| compound | symmetry | method | result |
|---|---|---|---|
| SrSi4O9 (20-21) | P321 | DFT-r2SCAN | surface energy γ 1.33 J m-2 |
| ZrBe2 (10-11) | P6/mmm | r2SCAN+rVV10 | surface energy γ 2.04 J m-2 |
| PbSb4Te7 (10-14) | P-3m1 | r2SCAN+rVV10 | surface energy γ 0.38 J m-2 |
| ordered Ga0.875Al0.125P | F-43m | DFT-r2SCAN | G-modulus 57 GPa; Young's modulus of elasticity 140 GPa |